Formula & Functional & Mass density [g/cc] & E$_{compound}$ − E$_{competing}$ phases [meV per atom] & E$_{coh}$ [eV per atom] & experiment \\
\hline
stannite-type Cu$_{2}$ZnSiSe$_{4}$ & DFT (r2SCAN) & 5.27 & 6 & 3.49 & Cu2ZnSiSe4 (wurtz-stannite, Pmn21): density = 5.242 g/cm³ (300 K, X-ray) \\